HSE06 at r2SCAN's lattice gives a missing C atom next to antisite Si on the C sublattice in 4H-SiC [#186] (4H, q = 0, C1 defect symmetry) a mean separation of the defect's silicon atom from 4 neighbouring silicon atoms of 2.193 Å.